DFT results

Formula  Case  Theory  Remark  Result
bare molybdenum(110)  reaction Mo(NMe2)4 → C8H23MoN4* + H* (by C-H scission; Mo(NMe2)4 = tetrakis(dimethylamido)molybdenum) at a full inhibitor layer of bis(dimethylamino)dimethylsilane (bound by SiMe2(NMe2)2 → SiC6H17N2* + ½ H2; 2.0 per nm²), 1.54 nm² cell, gas at 10 Pa  transition-state theory on rev-vdW-DF2//r2SCAN+rVV10  not checked against measurements; a product has no bond to the surface, and might desorb; assumes that the H is carried off; its electronic state is in doubt; the inhibitors move aside, over an unknown barrier; with estimated vibrations  log10 of the site-normalised net rate (s⁻¹) at 150 °C, parallel reactions not considered -19.2; log10 of the site-normalised net rate (s⁻¹) at 250 °C, parallel reactions not considered -16.6; log10 of the site-normalised net rate (s⁻¹) at 350 °C, parallel reactions not considered -14.8
SiOCH, modeled as methylated amorphous SiO2 with 2.8 Si-CH3 and 1.4 OH per nm²  reaction [C4H12NSi]* + Ru(tmm)(CO)3 → [C4H12NSi]Ru(tmm)(CO)2* + CO (Ru(tmm)(CO)3 = tricarbonyl(trimethylenemethane)ruthenium) at a full inhibitor layer of bis(dimethylamino)dimethylsilane (bound by SiMe2(NMe2)2 + H* → SiC4H12N* + C2H7N; 0.7 per nm²), 1.45 nm² cell, gas at 10 Pa  transition-state theory on optB88-vdW//r2SCAN+rVV10  not checked against measurements; one patch of a glass that a learned potential made; the slab may have a lower form; with estimated vibrations  Ea for desorption of the gaseous product (Arrhenius, 250 °C) 0.22 eV; base-10 logarithm of the product desorption rate constant in s⁻¹ at 250 °C 11.9
rhodium interstitial in amorphous HfO2  Fermi level at mid-gap  HSE06 on r2SCAN geometries  not checked against measurements; a learned potential made the glass  charge state with the lowest formation energy 1 e
a free-standing (110) film of 8 cation layers cut from cubic (fluorite, Fm-3m) CeO2  at -2% biaxial strain, bare  r2SCAN+rVV10  not checked against measurements  avg. cation Bader charge, cation layer no. 1 from surface, avg. of both faces 2.31 e; avg. cation Bader charge, cation layer no. 2 from surface, avg. of both faces 2.38 e; avg. cation Bader charge, cation layer no. 3 from surface, avg. of both faces 2.38 e; avg. cation Bader charge, cation layer no. 4 from surface, avg. of both faces 2.38 e
gaseous W(CO)5(NCMe)  name: (acetonitrile)pentacarbonyltungsten  ωB97X-D3(BJ)  -  ∠(C–W–N)_max 180 degrees
a-Si3N4 surface bearing 4.3 NH2 groups and 4.3 NH groups per nm²  bis(ethylcyclopentadienyl)ruthenium adsorbed on a full inhibitor layer of 1,2,4-triazole (bound by triazole + NH2* → C2H2N3* + NH3; 3.4 per nm²), less one molecule per cell,, 1.16 nm² cell  r2SCAN+rVV10  not checked against measurements; one patch of a glass that a learned potential made; the slab has a lower form  E_ads of the molecule (negative = bound) -1.12 eV
clean amorphous Al2O3 surface  reaction Al* + 3 HCl(g) + NH3(g) → Al vacancy holding 3 H + AlCl3(NH3)(g) at a top Al atom (originally bonded to 3 O), 1.11 nm² cell  rev-vdW-DF2//r2SCAN+rVV10  not checked against measurements; one patch of a glass that a learned potential made  overall reaction energy per atom removed -3.47 eV
amorphous InGaZnO4 with a low mass density of 5.24 g cm⁻³  O atom (bonded to 2 In and 1 Ga; 3.02 Å from the defect) at an O vacancy holding two H (charge +2; as one H on metal and a hydroxyl; the missing O was bonded to 2 In and 2 Zn; nearest metals Zn at 1.9 Å, Zn at 2.0 Å, In at 2.3 Å, In at 2.7 Å and Ga at 3.5 Å)  r2SCAN  not checked against measurements; a learned potential made the glass; without the cell's charged background, about 0.2 eV higher per unit of positive charge; with the core hole its sign may differ  O 1s binding energy shift without final-state effects, relative to the O average in the defect-free film 0.44 eV; change in the atom's initial-state O 1s binding energy on introducing the defect 0.17 eV
gas-phase dissociative electron attachment e⁻ + SiCl2(OtBu) → SiCl2 + OtBu⁻  -  ωB97M-V//ωB97X-D3(BJ)  not checked against measurements  thermochemical onset at 0 K 1.18 eV
HF* on Si-terminated t-MoSi2(112)  -  optB88-vdW//rev-vdW-DF2  the same calculation in rev-vdW-DF2 missed its lab check  ΔE_ads (negative for stable adsorption) -0.28 eV
clean Si(001)-2×1, with one Sn atom in the nearest like top site that isn't bonded to the site  reaction SiH3CH3(g) → SiH2CH3* + H* (dissociative adsorption) at the two atoms of one dimer (bare Si and bare Si), 2.36 nm² cell  r2SCAN+rVV10  not checked against measurements  E_ads of the unreacted molecule (negative = bound) -0.66 eV; reaction energy from separated reactants to product -2.28 eV
vacuum-separated Hf0.5Zr0.5O2 (010) slab containing 4 cation planes and constructed from the non-centrosymmetric orthorhombic structure (space group Pca2_1)  polar axis c, Hf and Zr in alternate planes, in-plane lattice relaxed, with areas as cut, bare  r2SCAN+rVV10  this method missed its lab check  bulk-referenced out-of-plane strain between cation planes 1 and 2 (labeled from the surface, two-face average) -4.2 %; bulk-referenced out-of-plane strain between cation planes 2 and 3 (labeled from the surface, two-face average) 0.4 %